| Compound | Symmetry | Case | Theory | Remark | E_surf [J/m^2] |
|---|---|---|---|---|---|
| Sn3Pt2(10-11) | R-3c | t_film = 5.6 Å | DFT (PBEsol) | - | 0.76 |
| Ni5Fe(110) | Pmmm | t_film = 6.0 Å | DFT (PBEsol) | - | 2.33 |
| Ag2SrS2(0001) | P-3m1 | t_film = 20.7 Å | DFT-LDA | doubtful: it includes the strain energy of another functional's geometry | 0.47 |
| SnPdU(10-10) | P63/mmc | t_film = 12.8 Å | r2SCAN meta-GGA | - | 1.27 |
| NbRbCl6(11-20) | R-3 | t_film = 9.4 Å | MS0 | doubtful: it includes the strain energy of another functional's geometry | 0.04 |
| Al4CdSb4S(11-20) | R3m | t_film = 4.3 Å | SevenNet-0 (machine-learned potential) | - | 0.32 |
| Rh3MgCa2(10-10) | P63/mmc | t_film = 4.7 Å | DFT (PBEsol) | - | 1.28 |
| Cu3Ag4(110) | C2/m | t_film = 10.9 Å | DFT (PBEsol) | - | 1.38 |
| Mg2SeTe(110) | I-42d | t_film = 8.8 Å | HISS | doubtful: it includes the strain energy of another functional's geometry | 0.43 |
| Au2Zn3 | Fdd2 | (100) surface, 9.2 Å film | DFT (PBEsol) | - | 0.87 |
| Ni2Ru5(11-20) | R-3m | t_film = 4.0 Å | PET-OMat-S (machine-learned potential) | - | 2.55 |
| Sr2Ga3 | Fdd2 | (100) surface, 10.4 Å film | PET-OMat-S (machine-learned potential) | - | 0.54 |
| LaRhSb2 | P4/nmm | (100) surface, 13.1 Å film | DFT (PBEsol) | - | 0.89 |
| Pd4Te(010) | Fdd2 | t_film = 13.2 Å | vdW-DF-cx | doubtful: it includes the strain energy of another functional's geometry | 1.09 |
| rhombohedral KO3I | R3m | (11-20) surface, 6.2 Å film | DFT (PBEsol) | - | 0.19 |
| half-Heusler LiZnAs | F-43m | (110) surface, 4.2 Å film | DFT (PBEsol) | - | 0.52 |
| BeNaP(11-20) | P63/mmc | t_film = 3.7 Å | r2SCAN meta-GGA | - | 0.88 |
| InZnMg3(001) | C2/m | t_film = 9.3 Å | SCAN+rVV10 | doubtful: it includes the strain energy of another functional's geometry | 0.70 |
| AuBa2N2(010) | C2/c | t_film = 4.3 Å | PET-OMat-S (machine-learned potential) | - | 0.46 |
| α-magnesium sesquicarbide(001) | - | t_film = 5.6 Å | r2SCAN meta-GGA | - | 1.17 |
| cubic Zr2C | Fd-3m | (001) surface, 7.0 Å film | DFT (PBEsol) | - | 1.94 |
| MnSe | P63mc | (10-10) surface, 7.2 Å film | HSE06 hybrid DFT | not the ground state | 0.40 |
| MoAs2 | C2/m | (010) surface, 9.8 Å film | DFT (PBEsol) | - | 1.62 |
| BaIrPtO6 | P312 | (11-20) surface, 10.6 Å film | optB88-vdW | doubtful: it includes the strain energy of another functional's geometry | 1.23 |